First-principles data

At the DFT-r2SCAN level, tetragonal FrNaHgS₂ (I4̄m2, no. 119) shows a calculated VBM–CBM gap of 1.17 eV.